Simulation summary

Task: estimate the r2SCAN result for the (111) surface of antiperovskite Mn3PtN (Pm-3m) (ending in Mn3Pt over N).
Answer: work function 4.26 eV